Computed values

[PET-OMAD-S (machine-learned potential)] Mg1 O3 Si1 (C2/m): bulk modulus = 132 GPa [observed: Mg1 O3 Si1 (perovskite, Pnma): bulk modulus 266 GPa (300 K)]